{"formula": "Sc6Bi3TeSe2", "sg": "C2/m, monoclinic", "xc": "r²SCAN+D3(BJ)-ATM+SOC", "density of states within about 0.4 eV of the Fermi level [states/eV per atom]": 0.522}
{"formula": "1T-niobium disulfide", "xc": "LDA", "density of states within about 0.4 eV of the Fermi level [states/eV per atom]": 0.540}
{"formula": "Mg2Zr3In3", "sg": "C222, orthorhombic", "xc": "r²SCAN+SOC", "density of states within about 0.4 eV of the Fermi level [states/eV per atom]": 0.821}
{"formula": "Si3C", "sg": "P3m1, trigonal", "xc": "HSE06", "density of states within about 0.4 eV of the Fermi level [states/eV per atom]": 0.117}